InZr$_3$ [I4/mmm] by DFT (r2SCAN) => unscreened plasma energy of free electrons 3.68 eV, least unscreened plasma energy over polarisations 2.37 eV, lowest plasmon 15.49 eV, sunlight absorbed by an opaque piece 41 %, daylight through a 10 nm film 19 %, width of hyperbolic range 0.00 eV
Cu$_5$Pd$_4$Fe [P4/mmm] by DFT (r2SCAN) => unscreened plasma energy of free electrons 5.04 eV, least unscreened plasma energy over polarisations 4.63 eV, plasmonic quality −ε1/ε2 at 633 nm 0.33, sunlight absorbed by an opaque piece 35 %, daylight through a 10 nm film 21 %, width of hyperbolic range 0.00 eV
BaMg3Al [P21/m] by DFT (r2SCAN) => unscreened plasma energy of free electrons 3.12 eV, least unscreened plasma energy over polarisations 2.02 eV, lowest plasmon 9.90 eV, plasmonic quality −ε1/ε2 at 633 nm 0.35, sunlight absorbed by an opaque piece 35 %, daylight through a 10 nm film 19 %
SnRhNiMg [F-43m] by DFT (r2SCAN) => unscreened plasma energy of free electrons 5.95 eV, lowest plasmon 15.59 eV, plasmonic quality −ε1/ε2 at 633 nm 0.07, sunlight absorbed by an opaque piece 43 %, daylight through a 10 nm film 39 %, mean interband ε2 from 800 to 2500 nm 11
Cr$_2$InS$_4$ [Fd-3m] by DFT (r2SCAN) => unscreened plasma energy of free electrons 2.26 eV, lowest plasmon 1.25 eV, width of clear window above plasmon 0.00 eV, sunlight absorbed by an opaque piece 70 %, daylight through a 10 nm film 67 %, mean interband ε2 from 800 to 2500 nm 7.9
Bi$_2$RuLa$_4$ [I4/mmm] by r2SCAN+rVV10 => unscreened plasma energy of free electrons 2.93 eV, least unscreened plasma energy over polarisations 2.45 eV, lowest plasmon 10.63 eV, sunlight absorbed by an opaque piece 53 %, daylight through a 10 nm film 29 %, width of hyperbolic range 0.00 eV
Sc5BiSb4 [Immm] by r2SCAN+rVV10 => unscreened plasma energy of free electrons 2.68 eV, lowest plasmon 15.61 eV, sunlight absorbed by an opaque piece 55 %, daylight through a 10 nm film 28 %, width of hyperbolic range 0.00 eV, mean interband ε2 from 800 to 2500 nm 12
Ga$_4$Ag$_6$Mg [P-6m2] by DFT (r2SCAN) => unscreened plasma energy of free electrons 6.72 eV, least unscreened plasma energy over polarisations 6.48 eV, lowest plasmon 11.07 eV, plasmonic quality −ε1/ε2 at 633 nm 1.1, sunlight absorbed by an opaque piece 24 %, daylight through a 10 nm film 27 %
Al$_3$Sc$_5$C$_4$ [P4/mbm] by DFT (r2SCAN) => unscreened plasma energy of free electrons 2.22 eV, least unscreened plasma energy over polarisations 1.94 eV, lowest plasmon 17.87 eV, sunlight absorbed by an opaque piece 57 %, daylight through a 10 nm film 28 %, width of hyperbolic range 0.00 eV
Ir$_8$Y$_3$B$_6$ [Fmmm] by DFT (r2SCAN) => unscreened plasma energy of free electrons 2.56 eV, least unscreened plasma energy over polarisations 1.52 eV, lowest plasmon 18.30 eV, sunlight absorbed by an opaque piece 49 %, daylight through a 10 nm film 23 %, width of hyperbolic range 0.18 eV
La2YAg2Al7 [R-3m] by DFT (r2SCAN) => unscreened plasma energy of free electrons 3.46 eV, least unscreened plasma energy over polarisations 2.98 eV, lowest plasmon 13.01 eV, sunlight absorbed by an opaque piece 39 %, daylight through a 10 nm film 14 %, width of hyperbolic range 0.00 eV
CuNi$_4$Sc$_5$ [P4/mmm] by DFT (r2SCAN) => unscreened plasma energy of free electrons 5.72 eV, least unscreened plasma energy over polarisations 4.78 eV, lowest plasmon 13.35 eV, plasmonic quality −ε1/ε2 at 633 nm 0.18, sunlight absorbed by an opaque piece 40 %, daylight through a 10 nm film 51 %
PaTh$_3$Se$_4$ [I4/mmm] by r2SCAN+rVV10 => unscreened plasma energy of free electrons 3.55 eV, least unscreened plasma energy over polarisations 3.37 eV, lowest plasmon 13.41 eV, plasmonic quality −ε1/ε2 at 633 nm 1.3, sunlight absorbed by an opaque piece 35 %, daylight through a 10 nm film 53 %
Mn$_2$Tm [P6$_3$/mmc] by DFT (r2SCAN) => unscreened plasma energy of free electrons 1.06 eV, least unscreened plasma energy over polarisations 0.96 eV, lowest plasmon 14.30 eV, plasmonic quality −ε1/ε2 at 633 nm 0.08, sunlight absorbed by an opaque piece 46 %, daylight through a 10 nm film 30 %
La$_8$AsP$_3$Se$_4$ [R-3m] by r2SCAN+rVV10 => unscreened plasma energy of free electrons 3.91 eV, least unscreened plasma energy over polarisations 3.69 eV, lowest plasmon 1.52 eV, width of clear window above plasmon 0.57 eV, sunlight absorbed by an opaque piece 58 %, daylight through a 10 nm film 72 %
Sc3TiNi4 [P4/mmm] by DFT (r2SCAN) => unscreened plasma energy of free electrons 4.84 eV, least unscreened plasma energy over polarisations 3.00 eV, lowest plasmon 14.28 eV, sunlight absorbed by an opaque piece 42 %, daylight through a 10 nm film 43 %, width of hyperbolic range 0.00 eV
ZnPd$_9$Ta$_2$ [P4/mmm] by DFT (r2SCAN) => unscreened plasma energy of free electrons 2.23 eV, least unscreened plasma energy over polarisations 1.97 eV, lowest plasmon 21.81 eV, sunlight absorbed by an opaque piece 40 %, daylight through a 10 nm film 10 %, width of hyperbolic range 0.00 eV
Sn$_2$Zn$_2$Ca [P2$_1$/m] by DFT (r2SCAN) => unscreened plasma energy of free electrons 4.14 eV, least unscreened plasma energy over polarisations 1.46 eV, lowest plasmon 12.53 eV, sunlight absorbed by an opaque piece 41 %, daylight through a 10 nm film 15 %, width of hyperbolic range 0.62 eV
TbMn$_2$Si$_2$ [I4/mmm] by DFT (r2SCAN) => unscreened plasma energy of free electrons 2.31 eV, lowest plasmon 17.34 eV, sunlight absorbed by an opaque piece 49 %, daylight through a 10 nm film 27 %, mean interband ε2 from 800 to 2500 nm 26
Cu$_4$RhSc$_5$ [P4/mmm] by DFT (r2SCAN) => unscreened plasma energy of free electrons 4.88 eV, least unscreened plasma energy over polarisations 4.39 eV, lowest plasmon 12.81 eV, plasmonic quality −ε1/ε2 at 633 nm 0.45, sunlight absorbed by an opaque piece 41 %, daylight through a 10 nm film 51 %
SnIn$_2$Ag$_8$ [C2/m] by DFT (r2SCAN) => unscreened plasma energy of free electrons 7.00 eV, least unscreened plasma energy over polarisations 6.71 eV, lowest plasmon 8.84 eV, plasmonic quality −ε1/ε2 at 633 nm 1.1, sunlight absorbed by an opaque piece 21 %, daylight through a 10 nm film 26 %
SnIrSc$_2$ [P4/mmm] by DFT (r2SCAN) => unscreened plasma energy of free electrons 3.99 eV, least unscreened plasma energy over polarisations 3.68 eV, lowest plasmon 13.37 eV, sunlight absorbed by an opaque piece 45 %, daylight through a 10 nm film 21 %, width of hyperbolic range 0.00 eV
La3Y2Rh2 [C2/m] by DFT (r2SCAN) => unscreened plasma energy of free electrons 2.86 eV, least unscreened plasma energy over polarisations 2.32 eV, lowest plasmon 11.21 eV, plasmonic quality −ε1/ε2 at 633 nm 0.17, sunlight absorbed by an opaque piece 41 %, daylight through a 10 nm film 29 %
Pd$_3$Ca$_3$Ge [Cmcm] by DFT (r2SCAN) => unscreened plasma energy of free electrons 3.20 eV, least unscreened plasma energy over polarisations 2.14 eV, lowest plasmon 10.86 eV, plasmonic quality −ε1/ε2 at 633 nm 0.66, sunlight absorbed by an opaque piece 39 %, daylight through a 10 nm film 43 %